Calculated properties

1. CoIn (Pm3̄m): HSE06 hybrid DFT net magnetic moment 0.92 μB/atom
2. ordered AgCd₀.₅Zn₁.₅GaS₄ (P1), under an applied pressure of 8 GPa: revPBE0 computed band gap 3.80 eV
3. C₂₄Cl₁₆N₂ (P2₁/c): r2SCAN+rVV10 formation energy -0.03 eV/atom
4. Nb3CoNi2Si3 (P3m1), -0.5% biaxial strain in the (0001) plane: r2SCAN meta-GGA lattice constant a 3.798 Å, lattice constant c 10.71 Å, density 6.693 g/cm³, mean distance to the nearest neighbour 2.364 Å, shortest distance from Co to its first shell of neighbours 2.316 Å, longest distance from Co to its first shell of neighbours 2.486 Å
5. AlZr₅C₆ (C2/m): r2SCAN meta-GGA density 6.059 g/cm³, mean distance to the nearest neighbour 2.321 Å, lattice constant a 5.725 Å, lattice constant b 9.891 Å, lattice constant c 5.707 Å, β of the conventional cell 109.7 °
6. Ga₂Al₂NP₃ (P3m1): MS-B86bl volume 18.0 Å³/atom
7. SrTiNiAs2 (C2): GGA-PBEsol computed band gap 0.00 eV
8. Fe₄TiSi₃ (P4/mmm), (001) plane strained biaxially by +1%: r2SCAN meta-GGA energy relative to the unstrained cell 3.545 meV/atom, mean in-plane stress, positive in tension 5.446 GPa
9. Rb3NiO2 (P42/mnm): r2SCAN meta-GGA largest spin moment on one atom 0.857 μB
10. MnRh₃Al₂ (P4/mmm): MACE-MPA-0 (machine-learned potential) (remark: not the ground state) elastic constant C44 114.5 GPa, Poisson's ratio (Hill average) 0.286, longitudinal speed of sound in a polycrystal 6.193 km/s, transverse speed of sound in a polycrystal 3.388 km/s, elastic Debye temperature 469.7 K
11. Sc₃AlO (Pm3̄m): GGA-PBEsol density of states within about 0.2 eV of the Fermi level 0.636 states/eV per atom, shear modulus (Hill average) 71.09 GPa, Young's modulus (Hill average) 175.6 GPa, elastic constant C11 202.4 GPa, elastic constant C12 64.54 GPa, elastic constant C44 72.56 GPa
12. Tl4CdHgSi2Se8 (P-42m): HSE06 hybrid DFT computed band gap 1.43 eV
13. Ti2CoNi2Si4 (P-3m1): WC density of states within about 0.2 eV of the Fermi level 0.646 states/eV per atom
14. tungsten monoboride (I4₁/amd), constrained to the MnB lattice: GGA-PBEsol elastic constant C33 1645 GPa, elastic constant C44 501.6 GPa, Poisson's ratio (Hill average) 0.290, longitudinal speed of sound in a polycrystal 8.592 km/s, transverse speed of sound in a polycrystal 4.676 km/s, elastic Debye temperature 776.3 K
15. copper carbodiimide (R3̄m), uniaxial strain ε = -1.5% along [0001]: GGA-PBEsol density of states within about 0.2 eV of the Fermi level 0.479 states/eV per atom, mean Fermi velocity 3.958 10⁵ m/s, energy relative to the unstrained cell 2.055 meV/atom, uniaxial stress, positive in tension -4.425 GPa
16. XeC2O4F2 (C2/m), at 1 GPa: r2SCAN+D3(BJ) mean electron effective mass 1.99 m_e